{"compound": "Ta5Sb4", "space_group": "I4/m", "method": "r²SCAN+rVV10, for the best-conducting or the mean polarisation", "remark": "above a zero of ε1 at 0.42 eV that is too damped to count", "lowest plasmon resonance energy (max-conductivity or avg. polarization) [eV]": 19.28}
{"compound": "SnLaO", "space_group": "P4/nmm", "method": "r²SCAN, for the best-conducting or the mean polarisation", "remark": "above a zero of ε1 at 1.10 eV that is too damped to count", "lowest plasmon resonance energy (max-conductivity or avg. polarization) [eV]": 13.22}
{"compound": "SnBa4Sb", "space_group": "I4mm", "method": "r²SCAN+rVV10, for the best-conducting or the mean polarisation", "remark": "above a zero of ε1 at 0.57 eV that is too damped to count", "lowest plasmon resonance energy (max-conductivity or avg. polarization) [eV]": 8.87}
{"compound": "2H-TaS2", "system": "wavelength: 800, thickness: 10", "method": "r²SCAN, for the best-conducting or the mean polarisation", "lowest plasmon resonance energy (max-conductivity or avg. polarization) [eV]": 1.12}
{"compound": "cubic perovskite VBaO3", "method": "r²SCAN, for the best-conducting or the mean polarisation", "lowest plasmon resonance energy (max-conductivity or avg. polarization) [eV]": 1.23}
{"compound": "RhTaP", "space_group": "Pnma", "method": "r²SCAN, for the best-conducting or the mean polarisation", "remark": "above a zero of ε1 at 0.80 eV that is too damped to count", "lowest plasmon resonance energy (max-conductivity or avg. polarization) [eV]": 23.09}
{"compound": "Cr5B3", "space_group": "I4/mcm", "system": "wavelength: 430, thickness: 10", "method": "r²SCAN, for the best-conducting or the mean polarisation", "remark": "above a zero of ε1 at 2.01 eV that is too damped to count", "lowest plasmon resonance energy (max-conductivity or avg. polarization) [eV]": 13.15}
{"compound": "Be2Ir3Pr", "space_group": "P6/mmm", "method": "r²SCAN, for the best-conducting or the mean polarisation", "remark": "above a zero of ε1 at 3.59 eV that is too damped to count", "lowest plasmon resonance energy (max-conductivity or avg. polarization) [eV]": 7.93}
{"compound": "AlNiDy", "space_group": "P-62m", "method": "r²SCAN, for the best-conducting or the mean polarisation", "remark": "above a zero of ε1 at 1.44 eV that is too damped to count", "lowest plasmon resonance energy (max-conductivity or avg. polarization) [eV]": 14.93}
{"compound": "CrB", "space_group": "Cmcm", "method": "r²SCAN, for the best-conducting or the mean polarisation", "remark": "above a zero of ε1 at 2.40 eV that is too damped to count", "lowest plasmon resonance energy (max-conductivity or avg. polarization) [eV]": 10.52}
{"compound": "Fe5Al6", "space_group": "I4/mmm", "method": "r²SCAN, for the best-conducting or the mean polarisation", "remark": "above a zero of ε1 at 0.92 eV that is too damped to count", "lowest plasmon resonance energy (max-conductivity or avg. polarization) [eV]": 19.62}
{"compound": "Bi3Au10Ca2", "space_group": "R3m", "method": "r²SCAN+rVV10, for the best-conducting or the mean polarisation", "remark": "above a zero of ε1 at 0.75 eV that is too damped to count", "lowest plasmon resonance energy (max-conductivity or avg. polarization) [eV]": 11.21}